Simulation summary

| Formula | Case | Functional | Remark | 2D elastic coefficient C11 for an individual layer [N/m] | 2D elastic coefficient C12 for an individual layer [N/m] |
|---|---|---|---|---|---|
| parallel-stacked WSi2N4 bilayer on the sliding path from AbBcBbA BcCaCcB to AbBcBbA CaAbAaC stacking | anion sites in capitals, lowest plane first, at a biaxial strain of -2% | DFT-LDA | not checked against measurements | 650.1 | 208.8 |